Simulation summary

GaFe4Ti3 (P4/mmm) by r2SCAN -> formation energy per atom -0.18 eV per atom